Simulation summary

When InRh₃Mg₂ (101) [No. 123] (11.9 Å film) is calculated with MS1, the computed E_gap is 0.00 eV.
When RuNbP (001) [No. 62] (14.3 Å film) is calculated with BEEF-vdW, the computed E_gap is 0.00 eV.
We ran PBEsol on Nb₉Ta₂ (001) [No. 12] (12.4 Å film) and found that its computed E_gap is 0.00 eV.
When Pb₂SO₅ [No. 12] is calculated with HSE06, the computed E_gap is 4.30 eV.
When the (100) surface of MgZrRh [P4/nmm] (6.5 Å film) is calculated with LDA, the computed E_gap is 0.00 eV.
When Al₃Pt₂Rh (110) [No. 123] (6.2 Å film) is calculated with HSE06, the computed E_gap is 0.00 eV.
We ran HISS on the (100) surface of Ti2Bi [I4/mmm] (10.2 Å film) and found that its computed E_gap is 0.00 eV.
When NiIr₃ [No. 47] is calculated with HSE06, the computed E_gap is 0.00 eV.
We ran HSE06 on Sn₄CuCo₂ [No. 166] and found that its computed E_gap is 0.00 eV.
We ran PBEsol on the (001) surface of InAu3Sn [Pmmn] (9.8 Å film) and found that its computed E_gap is 0.00 eV.
When ZnNiCoTi (110) [No. 216] (8.1 Å film) is calculated with HISS, the computed E_gap is 0.00 eV.
When a (101̄0) slab of Cr₂Ti (about 8 Å thick, with Mo for the outermost Cr) is calculated with r2SCAN, the computed E_gap is 0.00 eV.